Calculated properties

formula & case & theory & remark & ¹³C hyperfine tensor eigenvalue with the smallest absolute value [MHz] & ¹³C hyperfine principal value A2 (intermediate in magnitude) [MHz] & principal ¹³C hyperfine coupling constant of largest magnitude [MHz] & part of the ¹³C hyperfine constant a_iso due to core-electron spin polarization [MHz] \\
\hline
4H-carborundum & Ge replacing Si next to the H interstitial, 4H polytype, charge 0, spin 1/2, on the quasi-cubic site of Si, about Cs symmetry, nucleus: C with 4 Si at 1.88 to 1.90 Å, 2.3 Å from the atom with the most spin & HSE06 hybrid DFT & this charge is never the stable one & 12.3 & 12.7 & 26.6 & -4.16 \\